Computed values

amorphous Al2O3 between Mo(110) electrodes, model's 4 Mo atoms bonded to ten Mo and two Al in the electrode in a stack
functional: PBEsol on r2SCAN geometries
remark: atoms' shifts narrowly missed their lab check; one small model of the interface; the stack has a lower, rebuilt form
average initial-state Mo 3d core-electron binding energy shift (ΔCEBE) from the mean line in the electrode interior: -0.24 eV
minimum initial-state Mo 3d core-level shift relative to the mean line inside the electrode: -0.39 eV
maximum initial-state contribution to the Mo 3d binding-energy shift, measured from the mean line inside the electrode: -0.10 eV